Compound, Space group, Case, Theory, Remark, Result
cubic cesium thallium copper fluoride Cs2TlCuF6, "Fm-3m, No. 225", -, DFT-r2SCAN, -, maximum local magnetic moment 1.12 μ_B; saturation magnetization 0.00 T; magnetic energy difference ΔE = E_other − E_FM (lowest-energy other order) -56 meV per magnetic atom
tetragonal magnesium beryllium sulfide MgBe4S5, "I-4, No. 82", compare: mixture, RPBE, -, volume calculated with the RPBE functional 16.40 Å3/atom; E_form (GGA-RPBE) -1.037 eV per atom
tetragonal lithium vanadium sulfide Li3VS4, "I-42m, No. 121", -, DFT-r2SCAN, -, magnetization M 0.00 μ_B/atom
tetragonal lead tin fluoride, -, -, DFT-r2SCAN, -, high-frequency dielectric constant ε_∞ (r2SCAN) 3.57
Co9Ni, R-3m, -, DFT-r2SCAN, -, magnetization M 1.70 μ_B/atom
trigonal europium gold zinc antimonide Eu3Au2Zn2Sb4, "P-3m1, No. 164", -, r2SCAN+rVV10, the magnetic order is undecided, magnetization M 0.00 μ_B/atom
Na2PtBr6, P-31m, -, r2SCAN+rVV10, -, volume per atom 27.3 Å3/atom
tetragonal strontium magnesium silicide SrMgSi, "P4/nmm, No. 129", -, DFT-HSE06, -, calculated bandgap 0.00 eV
orthorhombic cesium sodium magnesium iodide CsNaMgI4, "I222, No. 23", -, DFT-r2SCAN, -, volume per atom 47.8 Å3/atom
LaVI6, R3, -, r2SCAN+rVV10, -, E_form -1.17 eV per atom
orthorhombic strontium calcium iron fluoride SrCaFeF6, "Imm2, No. 44", -, DFT-r2SCAN, -, magnetization M 0.00 μ_B/atom
tetragonal EuP2N4, "I-4, No. 82", -, DFT-PBE, -, density 4.93 g/cm3; signed distance to the hull of all other phases (positive above) -153 meV atom⁻¹; cohesive energy per atom 5.02 eV per atom
K2TcOF4, P4/mmm, -, DFT-r2SCAN, -, density 3.28 g/cm3; signed distance to the hull of all other phases (positive above) 0 meV atom⁻¹; cohesive energy per atom 4.45 eV per atom
monoclinic magnesium cadmium iron oxide MgCdFeO4, "C2/c, No. 15", -, r2SCAN+U, -, density 5.22 g/cm3; signed distance to the hull of all other phases (positive above) 41 meV atom⁻¹
trigonal Na2GeTeO6, "P-31c, No. 163", -, DFT-r2SCAN, -, magnetization M 0.00 μ_B/atom
triclinic SiNHCl7, "P1, No. 1", -, r2SCAN+rVV10, -, density 1.86 g/cm3; signed distance to the hull of all other phases (positive above) 215 meV atom⁻¹; cohesive energy per atom 2.82 eV per atom